CoNiGeSi (P21) (+3% biaxial strain in the (010) plane, other dimensions held) was studied in RPBE, where its density of states within about 0.2 eV of the Fermi level equals 0.493 states/eV per atom.